First-principles data

With r²SCAN, we obtain for KNaH2SeS (Pm) a computed band gap of 3.20 eV. With LDA, we obtain for an ultrathin sheet of lead cadmium telluride PbCdTe2 (R3m) (1L) a computed band gap of 0.91 eV.